Simulation summary

According to DFT (PBEsol), GB diffusion of O in fcc Cu, Σ9 (114)[1-10] symmetric tilt boundary (remark: the same calculation in r2SCAN missed its lab check) has a diffusion barrier of interstitial O along [1-10] of 0.46 eV and a diffusion barrier of interstitial O along [22-1] of 1.08 eV.